Computed values

Formula  Space group  System  Method  Effective mass of electrons [mₑ]
ordered InGa0.5Al0.5O3  R3  uniaxial [1-100] strain of +2.4%, laterally clamped  PBE  0.20
SnSi6C7  R3m  at 8 GPa  r2SCAN  0.44